When cubic BaSrTi₂O₆ in Fm3̄m is calculated with DFT (LDA) (remark: doubtful: the cell and its end members may not have kept one structure), the ΔE_mix vs. I4/mcm SrTiO₃ and I4/mcm BaTiO₃ is 7.326 meV/atom.